Simulation summary

When an ordered monolayer of the thiol C12H10S (R-SH → RS* + ½ H2, R = biphenyl-4-yl) on bare NiAl(110) surface is calculated with r2SCAN+rVV10 on rev-vdW-DF2 geometries (remark: not checked against measurements; a small difference, which magnifies errors), the reaction energy ΔEr per molecule inserted into the monolayer (from 3.46 to 4.33 molecules/nm², negative if downhill) is -2.5 eV.